Calculated properties

Rb2AgBr3 (Pnma), Pt substituting for Ag, 1 in 8 by HSE06 -> calculated gap between filled and empty levels 2.042 eV, net spin moment of the cell 1 μB, largest spin moment on one atom 0.708 μB
In2Ga4As5Sb (#6), neutral As on the Ga site (As_{Ga}) (site 2 of 4), cell size N_atoms = 24 by vdW-DF-cx -> calculated gap between filled and empty levels 0.000 eV
FeNiSb6 (#12), neutral interstitial Sb (Sb_{i}), cell size N_atoms = 32 by HSE06 -> calculated gap between filled and empty levels 0.000 eV
ZrTiI4, isolated sheet by HISS (remark: doubtful) -> calculated gap between filled and empty levels 0.517 eV
HfZrSn2Se8 (#164), P incorporated on the Se sublattice (P_{Se}) (site 2 of 4), 1/24 substitution by vdW-DF2 -> calculated gap between filled and empty levels 0.000 eV
Ga2AsSb (Pmn21), Al substituting for Ga (site 3 of 4), 1 in 16 by PBEsol -> calculated gap between filled and empty levels 0.000 eV
Ag2HgGeS2Se2 (#5), Ga incorporated on the Hg sublattice (Ga_{Hg}), 1/4 substitution by r²SCAN -> calculated gap between filled and empty levels 0.000 eV
AgCd2GaSe4 (#8), neutral Se vacancy (V_{Se}) (next to 1 Ag and 3 Cd), cell size N_atoms = 32 by LDA -> calculated gap between filled and empty levels 0.000 eV
Hg2GeSiAs4 (#82), Ag incorporated on the Hg sublattice (Ag_{Hg}) (site 1 of 2), 1/8 substitution by HSE06 -> calculated gap between filled and empty levels 0.000 eV
Pb2Sn2S3Se (#166), Ga incorporated on the Pb sublattice (Ga_{Pb}), 1/8 substitution by PBEsol -> calculated gap between filled and empty levels 0.000 eV
SnPbS2 (Pmmm), neutral S vacancy (next to 6 Pb), 24-atom cell by vdW-DF-cx -> calculated gap between filled and empty levels 0.000 eV
Li2CuO2 (#12) by PBE0 -> calculated gap between filled and empty levels 3.682 eV, largest spin moment on one atom 0.670 μB; vs observed: Li2CuO2 (Immm): ordered moment 0.92 μB (for Cu, very low temperature)